CrMoCN (P3m1), (11-20) surface, 7.0 Å film
functional: PBEsol
specific surface energy: 2.80 J/m^2

Au7In6Sb2 (P-3m1), (0001) surface, 18.7 Å film
functional: PET-OMAD-S (machine-learned potential)
specific surface energy: 0.41 J/m^2

(100) orthorhombic Zr2IrPtSi2 surface (#31), 3.9 Å thick film
functional: r2SCAN
specific surface energy: 2.33 J/m^2

(100) tetragonal LaFeGe3 surface (#107), 8.6 Å thick film
functional: PBEsol
specific surface energy: 1.27 J/m^2

(001) triclinic LiCdBO3 surface (#2), 11.0 Å thick film
functional: r2SCAN
specific surface energy: 0.40 J/m^2

(0001) rhombohedral Co3Al4 surface (#166), 12.8 Å thick film
functional: HSE03
remark: doubtful: it includes the strain energy of another functional's geometry
specific surface energy: 1.81 J/m^2

Rb2AgCl7 (C2/m), (100) surface, 10.0 Å film
functional: PET-MAD-S 1.6 (machine-learned potential)
specific surface energy: 0.17 J/m^2

(110) tetragonal FeCo2Pt surface (#99), 7.4 Å thick film
functional: optB86b-vdW
remark: doubtful: it includes the strain energy of another functional's geometry
specific surface energy: 2.63 J/m^2

(101) tetragonal Hf5Co4Pd surface (#123), 9.2 Å thick film
functional: PET-OMat-S (machine-learned potential)
specific surface energy: 1.94 J/m^2

Sc3MoN4 (P2/c), (010) surface, 12.4 Å film
functional: r2SCAN
specific surface energy: 2.63 J/m^2

(10-11) hexagonal MgCu6Zn6 surface (#191), 11.4 Å thick film
functional: HSE06
remark: doubtful: it includes the strain energy of another functional's geometry
specific surface energy: 1.22 J/m^2

CuGeNO (Pmc21), (110) surface, 8.4 Å film
functional: PBEsol
specific surface energy: 1.28 J/m^2